Calculated properties

SevenNet-0+D3(BJ) (machine-learned potential) run on Al2SeS (R3m) finished: elastic stiffness c44 = 5.42 GPa
r²SCAN run on CdZnHf4O10 (Amm2) finished: effective mass of electrons = 0.50 m₀